First-principles data

Hf12In3Mg (space group P4/mmm), neutral In_Hf center (site 4 of 5), 32-atom cell / r2SCAN / mean outward shift of the defect site's first shell of neighbours: 0.010 Å / largest shift of a host atom: 0.065 Å
HfLaN3Nb (space group P2_1/m), neutral Hf_Nb center, 24-atom cell / r2SCAN / mean outward shift of the defect site's first shell of neighbours: -0.012 Å / largest shift of a host atom: 0.075 Å
Ir3RhIn4 (space group I4/mmm), neutral Ir vacancy (14-fold site), 32-atom cell / r2SCAN / mean outward shift of the defect site's first shell of neighbours: -0.035 Å / largest shift of a host atom: 0.078 Å
BiCu2InSe4 (space group I-42m), neutral v_Se center, 32-atom cell / r2SCAN / mean outward shift of the defect site's first shell of neighbours: 0.053 Å / largest shift of a host atom: 0.724 Å
MnZnTi2O6 (space group R3), neutral Zn-on-Ti antisite (site 2 of 2), 40-atom cell / r2SCAN / mean outward shift of the defect site's first shell of neighbours: 0.143 Å / largest shift of a host atom: 0.277 Å
BaLa2MgO5 (space group Immm), neutral v_La center, 45-atom cell / r2SCAN / mean outward shift of the defect site's first shell of neighbours: 0.249 Å / largest shift of a host atom: 0.359 Å
Ge2HfNi2 (space group I4/mmm), neutral v_Ni center, 25-atom cell / r2SCAN / mean outward shift of the defect site's first shell of neighbours: -0.228 Å / largest shift of a host atom: 0.231 Å
Al4Ga2InN7 (space group R3m), neutral v_N center (site 4 of 7), 42-atom cell / r2SCAN / mean outward shift of the defect site's first shell of neighbours: 0.007 Å / largest shift of a host atom: 0.138 Å
ordered YTe0.5Se0.5 (space group P4mm), neutral v_Y center (next to 4 Se and 2 Te), 32-atom cell / r2SCAN / mean outward shift of the defect site's first shell of neighbours: 0.015 Å / largest shift of a host atom: 0.084 Å
IrPd3 (space group I4/mmm), neutral Ir-on-Pd antisite (site 1 of 2), 32-atom cell / r2SCAN / mean outward shift of the defect site's first shell of neighbours: -0.021 Å / largest shift of a host atom: 0.069 Å
CaCu2Zn2 (space group I4/mmm), neutral Zn vacancy (5-fold site), 30-atom cell / r2SCAN / mean outward shift of the defect site's first shell of neighbours: -0.271 Å / largest shift of a host atom: 0.354 Å
Bi5Sr8Zn (space group I-4), neutral Zn_Bi center (site 1 of 2), 28-atom cell / r2SCAN / mean outward shift of the defect site's first shell of neighbours: 0.115 Å / largest shift of a host atom: 0.144 Å
Ge5La8Sb (space group I-4), neutral v_Ge center (site 2 of 2), 28-atom cell / r2SCAN / mean outward shift of the defect site's first shell of neighbours: 0.081 Å / largest shift of a host atom: 0.157 Å
La6PtS2Se3 (space group P-1), neutral Pt_S center, 36-atom cell / r2SCAN / mean outward shift of the defect site's first shell of neighbours: 0.002 Å / largest shift of a host atom: 0.045 Å
Fe4Ni5Rh4 (space group P-1), neutral v_Fe center, 26-atom cell / PBEsol / mean outward shift of the defect site's first shell of neighbours: -0.020 Å / largest shift of a host atom: 0.069 Å
ordered Ta0.25Nb0.75P (space group P1), neutral v_P center (site 4 of 5), 32-atom cell / r2SCAN / mean outward shift of the defect site's first shell of neighbours: 0.021 Å / largest shift of a host atom: 0.062 Å
CaLa4Te5 (space group I4/mmm), neutral v_La center (site 1 of 2), 50-atom cell / r2SCAN / mean outward shift of the defect site's first shell of neighbours: -0.054 Å / largest shift of a host atom: 0.064 Å
C4GaV8 (space group P-1), neutral Va_V center (site 1 of 4), 26-atom cell / r2SCAN / mean outward shift of the defect site's first shell of neighbours: -0.034 Å / largest shift of a host atom: 0.102 Å
Au5Ca4Si3 (space group Cm), neutral v_Ca center (next to 6 Au, 4 Ca and 6 Si), 36-atom cell / r2SCAN / mean outward shift of the defect site's first shell of neighbours: -0.030 Å / largest shift of a host atom: 0.126 Å
C4Ta2TiW (space group Cmmm), neutral v_Ti center, 32-atom cell / r2SCAN / mean outward shift of the defect site's first shell of neighbours: 0.055 Å / largest shift of a host atom: 0.122 Å
Pd5SiY (space group P4/mmm), neutral v_Si center, 28-atom cell / r2SCAN / mean outward shift of the defect site's first shell of neighbours: -0.024 Å / largest shift of a host atom: 0.029 Å
Si6Ti3V2Zr (space group Pm), neutral Si_Ti center (next to 8 Si and 4 Ti), 24-atom cell / r2SCAN / mean outward shift of the defect site's first shell of neighbours: -0.041 Å / largest shift of a host atom: 0.200 Å
Ba2NiRh (space group R3m), neutral v_Ba center (site 1 of 2), 28-atom cell / r2SCAN / mean outward shift of the defect site's first shell of neighbours: 0.015 Å / largest shift of a host atom: 0.110 Å
Ag9AlZn2 (space group P4/mmm), neutral Zn_Ag center (site 2 of 4), 24-atom cell / r2SCAN / mean outward shift of the defect site's first shell of neighbours: -0.020 Å / largest shift of a host atom: 0.081 Å
tungsten diboride (WB2) (space group R-3m), neutral v_B center, 36-atom cell / r2SCAN / mean outward shift of the defect site's first shell of neighbours: 0.128 Å / largest shift of a host atom: 0.131 Å
HfNbSeTe3 (space group Pm), neutral v_Nb center, 24-atom cell / r²SCAN+D3(BJ) / mean outward shift of the defect site's first shell of neighbours: -0.028 Å / largest shift of a host atom: 0.108 Å
CuInAl4O8 (space group F-43m), neutral Cu vacancy, 56-atom cell / r2SCAN / mean outward shift of the defect site's first shell of neighbours: 0.024 Å / largest shift of a host atom: 0.030 Å
inverse spinel nickel cobaltite (space group Imma), neutral Ni_Co center (6-fold site), 28-atom cell / r2SCAN (remark: doubtful) / mean outward shift of the defect site's first shell of neighbours: 0.044 Å / largest shift of a host atom: 0.049 Å
CoFeSn4 (space group I422), neutral Sn_Fe center, 24-atom cell / r2SCAN / mean outward shift of the defect site's first shell of neighbours: 0.137 Å / largest shift of a host atom: 0.176 Å
BaMgS4Si (space group P2_1/m), neutral v_Mg center, 28-atom cell / HSE06 / mean outward shift of the defect site's first shell of neighbours: 0.052 Å / largest shift of a host atom: 0.781 Å
MgSn5 (space group P-62m), neutral Sn-on-Mg antisite, 36-atom cell / r2SCAN / mean outward shift of the defect site's first shell of neighbours: 0.052 Å / largest shift of a host atom: 0.058 Å
Br3ClH2Sc2 (space group P3m1), neutral v_H center (site 2 of 2), 32-atom cell / HSE06+D3 / mean outward shift of the defect site's first shell of neighbours: 0.063 Å / largest shift of a host atom: 0.063 Å